Calculations on MgCd2Zn3O6 in #8 (under biaxial strain of +3.6% in the (100) plane, other dimensions fixed) with DFT (LDA) yield a calculated band gap of 0.38 eV.
Calculations on GeSiO4 in #65 (-2.4% uniaxial deformation along [100]) with PBEsol+D3 yield a calculated band gap of 2.60 eV.
With optB88-vdW, we obtain for SbTaN2O in Fmmm a calculated band gap of 0.31 eV.
Calculations on MgZnO2 in #12 (-2.4% uniaxial deformation along [100]) with DFT-PBEsol yield a calculated band gap of 2.21 eV. Measurements on Mg0.5Zn0.5O (alloy) find a band gap of 4.5 eV (film).
With PBE0@PBE, we obtain for a sheet of Sb3GaSe4Te2 (+1.5% biaxial strain in its plane) a calculated band gap of 1.41 eV.
Calculations on GeS in #160 (+1% uniaxial deformation along [0001]) with RPBE yield a calculated band gap of 0.31 eV. In experiments on unstrained GeS (orthorhombic), the band gap is 1.6 eV (indirect).
With DFT-PBEsol, we obtain for Ba2PbZrO6 in #123 (remark: doubtful: the gap is so narrow that the bands may be crossed or inverted) a calculated band gap of 0.13 eV.
Calculations on BN in #42 with TPSS yield a calculated band gap of 3.59 eV. In experiments on BN (phase not stated), the band gap is 5.9 eV (298 K).